1. La3RuGa in #62: r2SCAN meta-GGA free-carrier plasma frequency 1.84 eV, √⟨v_F²⟩ 2.43 ×10⁵ m/s, product of resistivity and mean free path 38.9 ×10⁻¹⁶ Ω m², ω_p,min 1.42 eV, highest plasma frequency ω_p in any direction 2.38 eV, ρ_0λ along the best axis 23.8 ×10⁻¹⁶ Ω m²
2. Mg4VN4 in #2: HSE06 hybrid DFT computed band gap 0.43 eV
3. CaRu2Ga3 in #63: r2SCAN meta-GGA mean Bader charge on calcium atoms 1.41 e, mean Bader charge on ruthenium atoms -0.81 e, mean Bader charge on gallium atoms 0.07 e
4. V6InSb in #200: r2SCAN meta-GGA formation energy -0.12 eV/atom